With r2SCAN+D4, we obtain for AlGeSe (R-3m) a net spin moment of 0.00 μ_B/atom.
Calculations on LiBaN (lithium barium nitride) (Pca21) with r2SCAN+rVV10 yield a net spin moment of 0.00 μ_B/atom.
With DFT (r2SCAN), we obtain for MgSc3Zr2N6 (C2/m) a net spin moment of 0.00 μ_B/atom.
With DFT (r2SCAN), we obtain for LiMgZr4N6 (lithium magnesium zirconium nitride) (Pmmm) a net spin moment of 0.00 μ_B/atom.
With r2SCAN+rVV10, we obtain for HgCdZn2S4 (mercury cadmium zinc sulfide) (I-42m) a net spin moment of 0.00 μ_B/atom.
With r2SCAN+U, we obtain for FeTiO3 (Cc) a net spin moment of 0.00 μ_B/atom.
With DFT (r2SCAN), we obtain for Ba3RuH6O (P4/mbm) a net spin moment of 0.00 μ_B/atom.
With DFT (r2SCAN), we obtain for CoAlB4 (cobalt aluminum boride) (Cmmm) (remark: the magnetic order is undecided) a net spin moment of 0.00 μ_B/atom.
Calculations on Ga3BN2 (P21/c) with hybrid DFT (HSE06) yield a net spin moment of 0.00 μ_B/atom.
Calculations on PtZr2Se6 (P-31m) with r2SCAN+rVV10 yield a net spin moment of 0.00 μ_B/atom.
Calculations on YScNi2Sb2 (yttrium scandium nickel antimonide) (P-4m2) with DFT (r2SCAN) yield a net spin moment of 0.00 μ_B/atom.
Calculations on Er3AsSeS (Imm2) with r2SCAN+rVV10 (remark: 4f moments left out) yield a net spin moment of 0.00 μ_B/atom.
Calculations on Bi2SbTe4 (R-3m) with r2SCAN+rVV10 yield a net spin moment of 0.00 μ_B/atom.
Calculations on MgCd2S3 (magnesium cadmium sulfide) (Cmc21) with DFT (r2SCAN) yield a net spin moment of 0.00 μ_B/atom.
Calculations on Mg3CdZn4Si6As12S2 (R3) with r2SCANh yield a net spin moment of 0.00 μ_B/atom.
With DFT (r2SCAN), we obtain for Na2CrO2 (sodium chromium oxide) (P-3m1) a net spin moment of 0.00 μ_B/atom.
Calculations on Cs2WO2F4 (C2/c) with DFT (r2SCAN) yield a net spin moment of 0.00 μ_B/atom.
Calculations on NbSI3 (Pna21) with r2SCAN+D4 yield a net spin moment of 0.00 μ_B/atom.
Calculations on CaMo2O7 (P21) with r2SCANh yield a net spin moment of 0.00 μ_B/atom.
Calculations on Li2Cu4TaVS8 (P-42m) with hybrid DFT (HSE06) yield a net spin moment of 0.00 μ_B/atom.
Calculations on ZnSnN2 (Pmc21) with hybrid DFT (HSE06) yield a net spin moment of 0.00 μ_B/atom.
Calculations on SiBCP (P3m1) with hybrid DFT (HSE06) yield a net spin moment of 0.00 μ_B/atom.
Calculations on MgSiAs2 (Pna21) with r2SCANh yield a net spin moment of 0.00 μ_B/atom.
Calculations on CuPtF6 (P-1) with r2SCAN+U (remark: the magnetic order is undecided) yield a net spin moment of 0.12 μ_B/atom.